Calculated properties

Within r2SCAN+D3(BJ), the (001) surface of VMo11 (Immm) (19.8 Å film) is found to have a work function of 4.6 eV.
A slab cut parallel to the (001) plane of Mg2ZnO3 (~13 Å thick ({100} of the parent cubic lattice)) was studied in PBEsol, where its electron affinity (EA) equals 3.5 eV.
The (11-20) facet of Sn2AsTe (R3m, No. 160) (8.2 Å slab) was studied in HSE06 (remark: doubtful: it includes the strain energy of another functional's geometry), where its surface formation energy equals 0.3 J m⁻².
BaCu2Al (P63/mmc) was studied in r2SCAN+SOC, where its density of electronic states g(E) within roughly 0.2 eV on either side of the Fermi level equals 0.510 states/eV per atom.
Within PBEsol, Ge substituting for Si in ScZr4TiSi4 (P4/m) (1 in 16) is found to have a density of electronic states g(E) within roughly 0.4 eV on either side of the Fermi level of 0.828 states/eV per atom.
Cd3CoO4 (Pm-3m, No. 221) was studied in WC (remark: not the ground state), where its total magnetic moment per atom equals 0.4 μ_B/atom.
In2Al5GaB2P10 (Cm) was studied in PET-OMat-S (machine-learned potential), where its longitudinal wave velocity of the polycrystalline aggregate equals 6.593 km s⁻¹, its transverse acoustic velocity vT in polycrystalline form equals 3.668 km s⁻¹ and its θD from the mean sound velocity equals 447.7 K.
Y4InSnC2 (P-6m2, No. 187) was studied in BEEF-vdW (remark: doubtful: it includes the strain energy of another functional's geometry), where its E_form equals -0.5 eV per atom.
The (001) facet of Ba2MnO4 (I4/mmm, No. 139) (13.1 Å slab) was studied in vdW-DF-cx (remark: not the ground state), where its work function equals 2.0 eV.
Cerium at the thorium position in K2SrThSe4 (P2/m, No. 10) (on 1 of 4 sublattice sites) was studied in r2SCAN, where its substitution energy equals 0.7 eV.
The (11-20) facet of ZrPtGe (P6_3mc, No. 186) (8.6 Å slab) was studied in r2SCAN+SOC, where its surface formation energy equals 2.0 J m⁻².
Within HSE06, Cd substituting for Pd in La2Ir3PdAl4 (P-4m2) (1 in 4) is found to have a substitution energy of 2.4 eV.
The (010) facet of MnFe3PtNi3 (Imm2, No. 44) (9.0 Å slab) was studied in HISS, where its total magnetic moment per atom equals 2.1 μ_B/atom.
Palladium at the iridium position in UIrSi3 (I4mm, No. 107) (on 1 of 5 sublattice sites) was studied in OFR2 (remark: doubtful: it includes the strain energy of another functional's geometry), where its substitution energy equals 0.9 eV.
Lithium at the silicon position (site 2 of 3) in Fe11Si5 (Pm-3m, No. 221) (on 1 of 10 sublattice sites) was studied in r2SCAN (remark: doubtful: the cells may be in different spin or electronic states, so their differences needn't come from the stated change), where its electron spin polarization in an energy window around EF equals -36.61 % and its net spin magnetic moment per cell equals 44.73 μB.
Within PBEsol, the (100) facet of CaAu2GaAl (I-4m2, No. 119) (6.2 Å slab) is found to have a surface formation energy of 1.1 J m⁻².
HfTaSi (Ima2) was studied in PBEsol, where its atomic volume equals 17 Å3/atom.
Within SG4, germanium at the selenium position (site 3 of 3) in orthorhombic Cu2ZnSiSe4 (on 1 of 16 sublattice sites) is found to have a calculated largest gap near EF of 0.323 eV and a calculated E_LUMO − E_HOMO of 0.000 eV. Experiment gives undoped Cu2ZnSiSe4 (wurtz-stannite, Pmn21) a band gap of 2.2 eV (indirect, E parallel to c, extrapolated to 0 K).
Within r2SCAN+rVV10, germanium at the bismuth position in Ba2BiNbO6 (C2/c, No. 15) (on 1 of 4 sublattice sites) is found to have a net spin magnetic moment per cell of 1 μB and a maximum atom-resolved spin moment of 0.148 μB.
The (100) facet of KAg2SbSe4 (I-42m, No. 121) (14.0 Å slab) was studied in PBEsol (remark: doubtful: the cells may differ in a second way, such as a distortion that only some of them made, so their differences needn't come from the stated change), where its surface formation energy equals 0.1 J m⁻².
Within PET-MAD-S 1.6 (machine-learned potential), a neutral P-on-Ga antisite (site 1 of 2) in InGa2P3 (R3) (24-atom cell, from the pure elements) is found to have a formation enthalpy of 2.4 eV.
Within HSE06, a slab cut parallel to the (001) plane of BiF2Cl (around 14 Å in thickness, indices relative to the ordered structure's axes) is found to have an E_vac − E_VBM of 8.8 eV.
Within MS-PBEl, the (010) facet of Ag4SiSe4 (Cm, No. 8) (17.6 Å slab) is found to have an electron affinity (EA) of 5.1 eV.
Within AM05, niobium at a substitutional site in fcc Au (on 1 of 27 sublattice sites) is found to have a density of electronic states g(E) within roughly 0.4 eV on either side of the Fermi level of 0.496 states/eV per atom.